{"formula": "Sr4Ta6O19", "sg": "I23", "xc": "DFT (r2SCAN)", "r2SCAN electronic dielectric constant": 4.07}
{"formula": "stannite-type CuZn₂InS₄", "xc": "DFT (r2SCAN)", "r2SCAN electronic dielectric constant": 6.57}
{"formula": "rhombohedral MgHfO₃ (magnesium hafnium oxide)", "sg": "R3̄", "xc": "DFT (r2SCAN)", "r2SCAN electronic dielectric constant": 3.71}
{"formula": "monoclinic Ga₂Se₃", "measured": "Ga2Se3 (phase not stated): electronic permittivity = 8.9", "xc": "DFT (r2SCAN)", "r2SCAN electronic dielectric constant": 7.08}
{"formula": "orthorhombic MgGe₂O₅", "sg": "Cmcm", "xc": "DFT (r2SCAN)", "r2SCAN electronic dielectric constant": 3.52}
{"formula": "garnet-type Sr₃Sc₂Ge₃O₁₂", "xc": "DFT (r2SCAN)", "r2SCAN electronic dielectric constant": 3.53}
{"formula": "hexagonal Ba₃SbBO₃", "sg": "P6₃/mmc", "xc": "DFT (r2SCAN)", "r2SCAN electronic dielectric constant": 5.00}
{"formula": "tetragonal BiAlTeCl₄", "sg": "I4̄", "xc": "DFT (r2SCAN)", "r2SCAN electronic dielectric constant": 3.77}
{"formula": "monoclinic AgAuO₂ (silver gold oxide)", "sg": "P2₁/c", "xc": "DFT (r2SCAN)", "r2SCAN electronic dielectric constant": 8.25}
{"formula": "Li3Ca2SbO6", "sg": "C2/m", "xc": "DFT (r2SCAN)", "r2SCAN electronic dielectric constant": 3.22}
{"formula": "triclinic TaSbO₄", "sg": "P1̄", "xc": "DFT (r2SCAN)", "r2SCAN electronic dielectric constant": 5.26}
{"formula": "defect chalcopyrite CdGa₂Te₄", "xc": "DFT (r2SCAN)", "r2SCAN electronic dielectric constant": 8.52}
{"formula": "tetragonal Ga₂Te₅ (gallium telluride)", "sg": "I4/m", "xc": "DFT (r2SCAN)", "r2SCAN electronic dielectric constant": 13.10}
{"formula": "ScSbS3", "sg": "Pnma", "xc": "DFT (r2SCAN)", "r2SCAN electronic dielectric constant": 8.09}
{"formula": "tetragonal CdZn₄O₅ (cadmium zinc oxide)", "sg": "I4̄m2", "xc": "DFT (r2SCAN)", "r2SCAN electronic dielectric constant": 5.18}
{"formula": "tetragonal Ba₃Ti₂O₇ (barium titanium oxide)", "sg": "I4/mmm", "xc": "DFT (r2SCAN)", "r2SCAN electronic dielectric constant": 5.15}